Crystal; Space group; System; Functional; Result
Nb1 S1 Se4 Te3 W3; -; two-dimensional crystal; GGA-PBEsol; "average DOS within approximately ±0.4 eV of the Fermi level 0.514 states/eV per atom; ΔE_mix vs. isostructural 2D NbW3S4Se4 and 2D NbW3Te4Se4 5.312 meV atom⁻¹"
hexagonal N4 Nb3 V1; #187; -; r²SCAN; average DOS within approximately ±0.4 eV of the Fermi level 0.255 states/eV per atom